First-principles data

PuCm2O6 [P-3m1] by r2SCAN+U → density of electronic states at εF 0.30 per eV per atom